Simulation summary

carbon at a Σ5 (001) twist boundary in body-centered cubic molybdenum, interstitial site, solute coverage 2.01 atoms/nm² by PBEsol + Landauer transport (remark: the same calculation in r2SCAN missed its lab check on pure metals' clean boundaries; may not be converged) → change in specific resistance relative to the clean grain boundary 0.17 fΩ m², RA product 1.24 fΩ m², electron reflection coefficient R (mean) 61.2 %, Landauer–Büttiker conductance per unit area 0.4936 ×10¹⁵ S/m²
Ni impurity at the hcp Ru (11-22)[1-100] symmetric tilt GB, on Ru sites, solute coverage 1.06 atoms/nm² by PBEsol + Landauer transport (remark: the same calculation in r2SCAN missed its lab check on pure metals' clean boundaries; may not be converged) → change in specific resistance relative to the clean grain boundary 0.034 fΩ m², RA product 0.428 fΩ m², electron reflection coefficient R (mean) 41.7 %, Landauer–Büttiker conductance per unit area 0.9749 ×10¹⁵ S/m²
Ru at the grain boundary of a Σ5 (001) twist bicrystal of fcc Cu, on Cu sites, solute coverage 1.56 atoms/nm² by LDA + Landauer transport (remark: the same calculation in r2SCAN missed its lab check on pure metals' clean boundaries; what a magnetic solute adds depends strongly on the functional; the functionals differ on the solute's moment; may not be converged; its magnetic state is unsure) → change in specific resistance relative to the clean grain boundary 0.183 fΩ m², RA product 0.343 fΩ m², electron reflection coefficient R (mean) 27.6 %, Landauer–Büttiker conductance per unit area 0.8042 ×10¹⁵ S/m²
Zn substituting for Ni at the Σ3 (112)[1-10] symmetric tilt grain boundary in CsCl-type NiAl, 4.98 solute atoms per nm² by LAK + Landauer transport (remark: the same calculation in r2SCAN missed its lab check on pure metals' clean boundaries; may not be converged) → change in specific resistance relative to the clean grain boundary 0.101 fΩ m², RA product 0.407 fΩ m², electron reflection coefficient R (mean) 29.9 %, Landauer–Büttiker conductance per unit area 0.7338 ×10¹⁵ S/m²
Mn substituting for Ru at the Σ5 (310)[001] symmetric tilt grain boundary in CsCl-type RuAl, 1.18 solute atoms per nm² by LDA + Landauer transport (remark: the same calculation in r2SCAN missed its lab check on pure metals' clean boundaries; what a magnetic solute adds depends strongly on the functional; may not be converged) → change in specific resistance relative to the clean grain boundary -0.14 fΩ m², RA product 2.08 fΩ m², electron reflection coefficient R (mean) 73.2 %, Landauer–Büttiker conductance per unit area 0.3514 ×10¹⁵ S/m²